DFT results

Calculations on tetragonal PdRh4Ta5 (P4/mmm, no. 123) with r²SCAN yield a volume per atom of 15.7 A^3/atom.
With r²SCAN, we obtain for tetragonal Lu2KRbP2O (I4mm, no. 107) a volume per atom of 24.8 A^3/atom.
With PET-OMat-S (machine-learned potential), we obtain for ScU3Cu8Si8 (I4mm) a volume per atom of 15.5 A^3/atom.
With r²SCAN, we obtain for Sr2AuZn3 (Imm2) a volume per atom of 25.1 A^3/atom.
With SevenNet-0 (machine-learned potential), we obtain for orthorhombic Zn2CuTa (Cmmm, no. 65) a volume per atom of 14.6 A^3/atom.
Calculations on monoclinic Cd6Te4SSe (Cm, no. 8) with PET-OMat-S (machine-learned potential) yield a volume per atom of 33.4 A^3/atom.
Calculations on cubic Sn2Ca6NF (Fm-3m, no. 225) with r²SCAN yield a volume per atom of 23.5 A^3/atom.
Calculations on tetragonal InCuAu2 (I4/mmm, no. 139) with PBEsol yield a volume per atom of 16.6 A^3/atom.
Calculations on orthorhombic Al5GaCo6 (Cmmm, no. 65) with PBEsol yield a volume per atom of 11.3 A^3/atom.
Calculations on orthorhombic Bi3Sn2Au6Sb (Amm2, no. 38) with PBEsol yield a volume per atom of 23.8 A^3/atom.
Calculations on monoclinic Zn6Hg4SeSTe8 (Cm, no. 8) with Stillinger-Weber (force field) yield a volume per atom of 29.0 A^3/atom.
Calculations on orthorhombic Nb3CAs (Cmcm, no. 63) with PBEsol yield a volume per atom of 14.5 A^3/atom.